{"formula": "orthorhombic PtSi", "sg": "Pnma", "case": "(001) surface, 8.9 Å film", "measured": "PtSi (Pnma): work function = 5.4 eV (300 K)", "xc": "DFT-PBEsol", "work function [eV]": 4.85}